{"formula": "Rb4SSe", "sg": "R-3m, no. 166", "xc": "DFT (PBEsol)", "remark": "doubtful", "hole mass (harmonic mean over directions) [m_e]": 2.606}